compound	symmetry	case	theory	remark	formation energy [eV]
Sc4Al3N7	Cm	neutral Al vacancy (site 3 of 3), 42-atom cell, from the pure elements	r2SCAN	-	7.79
Mg2ScCu	P4mm	neutral Cu-on-Sc antisite, 32-atom cell, from the pure elements	r2SCAN	-	1.12
tetragonal ScHf$_{5}$Si$_{4}$	#83	neutral V$_\text{Si}$ center, 40-site supercell, all Δμ = 0 relative to the elemental phases	HSE06	doubtful: it includes the strain energy of another functional's geometry	3.57
rhombohedral MgB$_{2}$GeO$_{6}$	#148	neutral V$_\text{B}$ center, 40-site supercell, all Δμ = 0 relative to the elemental phases	SevenNet-l3i5 (machine-learned potential)	-	10.09
Fr2PtH4	I4/mmm	neutral Fr vacancy, 28-atom cell, from the pure elements	HSE06	doubtful: it includes the strain energy of another functional's geometry	3.94
tetragonal Y$_{5}$RuIn$_{4}$	#123	neutral V$_\text{In}$ center (12-fold site), 40-site supercell, all Δμ = 0 relative to the elemental phases	BEEF-vdW	doubtful: it includes the strain energy of another functional's geometry	1.64
cubic AlF$_{3}$	#221	neutral He$_\text{i}$ center, 64-atom simulation cell, Al-rich chemical potentials	PBEsol	-	0.19
Zr3TiO8	I-42m	neutral Ti-on-Zr antisite (8-fold site), 24-atom cell, from the pure elements	r2SCAN	-	2.51
CaNi2Ga	P63/mmc	neutral Ni vacancy, 32-atom cell, from the pure elements	optB86b-vdW	doubtful: it includes the strain energy of another functional's geometry	0.72
monoclinic CrTiTaC$_{3}$	#8	neutral V$_\text{Ta}$ center (site 1 of 2), 24-site supercell, all Δμ = 0 relative to the elemental phases	MACE-MPA-0 (machine-learned potential)	doubtful	5.17
tetragonal TlCuSe	#129	neutral Se$_\text{Tl}$ center, 24-site supercell, all Δμ = 0 relative to the elemental phases	r2SCAN+rVV10	-	0.54
monoclinic ZrW$_{2}$MoS$_{8}$	#8	neutral V$_\text{W}$ center, 24-site supercell, all Δμ = 0 relative to the elemental phases	r2SCAN+SOC	doubtful: it includes the strain energy of another functional's geometry	5.80
hexagonal NbN	#189	neutral N$_\text{i}$ center, 36-atom simulation cell, N-rich chemical potentials	HSE06	doubtful: it includes the strain energy of another functional's geometry	1.09
trigonal Ca$_{2}$Pd$_{6}$Sn	#147	neutral O$_\text{i}$ center, 27-site supercell, all Δμ = 0 relative to the elemental phases	SevenNet-l3i5 (machine-learned potential)	-	-1.42
Co2NiAl	I-4m2	neutral Al-on-Co antisite (site 1 of 2), 32-atom cell, from the pure elements	PBEsol	-	-0.04
rhombohedral Ti$_{4}$WAl$_{2}$C$_{3}$	#160	neutral Al$_\text{W}$ center, 40-site supercell, all Δμ = 0 relative to the elemental phases	AM05	doubtful: it includes the strain energy of another functional's geometry	1.21
Li3PrSb2	P-3m1	neutral Li monovacancy (12-fold site), 36-atom cell, from the pure elements	SevenNet-0 (machine-learned potential)	-	0.93
monoclinic HfTi$_{2}$SiO$_{8}$	#10	neutral Si$_\text{Ti}$ center, 48-site supercell, all Δμ = 0 relative to the elemental phases	HSE06	doubtful: it includes the strain energy of another functional's geometry	2.12
Cd4Zn3S5Te2	R3m	neutral Te-on-Cd antisite (site 2 of 4), 42-atom cell, from the pure elements	AM05	doubtful: it includes the strain energy of another functional's geometry	2.73
rhombohedral Nb$_{7}$Rh	#166	neutral V$_\text{Nb}$ center (site 2 of 3), 32-atom simulation cell, Rh-rich chemical potentials	PBEsol	-	2.61
monoclinic Ga$_{4}$Al$_{2}$PAs$_{5}$	#6	neutral V$_\text{Al}$ center (site 1 of 2), 24-site supercell, all Δμ = 0 relative to the elemental phases	AM05	doubtful: it includes the strain energy of another functional's geometry	3.51
triclinic Y$_{2}$Cu$_{2}$P$_{3}$	#2	neutral P$_\text{Cu}$ center (site 2 of 2), 28-site supercell, all Δμ = 0 relative to the elemental phases	HSE06	doubtful: it includes the strain energy of another functional's geometry	2.78
rhombohedral Co$_{3}$Te$_{4}$	#166	neutral Co$_\text{i}$ center, 28-atom simulation cell, Co-rich chemical potentials	PET-OMat-S (machine-learned potential)	doubtful: it includes the strain energy of another functional's geometry	0.42
monoclinic Ti$_{3}$W$_{5}$	#12	neutral Ti$_\text{W}$ center (next to 2 Ti and 6 W), 24-atom simulation cell, Ti-rich chemical potentials	SOGGA	doubtful: it includes the strain energy of another functional's geometry	0.10